PBEsol+DMFT gives Ti4CoIr8Al3 in P4/mmm (pressure: 8 GPa) a largest long-lived d-shell local moment in the paramagnetic state of 1.832 μB and an instantaneous d-shell moment (maximum over sites) of 2.047 μB. WC predicts that HfIrSi5 in P4/mmm has an average DOS within approximately ±0.2 eV of the Fermi level of 0.561 states/eV per atom. rMS-RPBEl gives TiNiCo2 in P4/mmm (at 5 GPa) an average DOS within approximately ±0.2 eV of the Fermi level of 0.571 states/eV per atom, a ⟨vF⟩ of 3.008 10⁵ m/s, a near-EF spin polarization of -81.20 % and a highest spin moment of any atom of 1.175 μB. r²SCAN gives SnWO5 in C2 (+3% uniaxial deformation along [010]) a longest center-to-vertex distance in the W coordination polyhedron of 2.117 Å and a mean transverse strain ε_trans of -0.825 %. LAK gives Ta in Cccm an average DOS within approximately ±0.2 eV of the Fermi level of 0.738 states/eV per atom. PET-OMat-S (machine-learned potential) gives ZrNbPd12Sb2 in I4/mmm (+1.6% uniaxial deformation along [100]) a volume of 16.4 Å³/atom. PBEsol predicts that Cr2AlN in P6_3/mmc has a lowest ω_opt(Γ) (< 0 if imaginary) of 77.43 cm^-1. PBEsol predicts that MnRhNiIn in Pmmm (remark: without LO-TO splitting) has a top zone-centre optical mode of 246 cm^-1.